Calculated properties

hybrid DFT (HSE06) gives tetragonal Sr2Fe2OS2F2 (space group I4/mmm) a net magnetization of 0.89 μB per atom.
DFT (r2SCAN) gives tetragonal ordered MgS0.8Te0.2 (space group I-4) a mass density of 2.552 g/cm^3, an average distance from each atom to its closest neighbor of 2.487 Å, a cell parameter a of 9.181 Å, a unit-cell parameter c of 5.827 Å and an average distance d_avg from Mg to the 4 nearest atoms of 2.523 Å.
BLYP gives KBrF2 (space group P63/mmc) a V/N of 25.9 Å^3/atom.
SevenNet-l3i5 (machine-learned potential) gives rhombohedral Nb2RuMo4 (space group R3m) a K0 of 227 GPa.